orthorhombic AsCdPSi (No. 24), 1:1 superlattice | hybrid DFT (HSE06) | volume 22.5 Å³/atom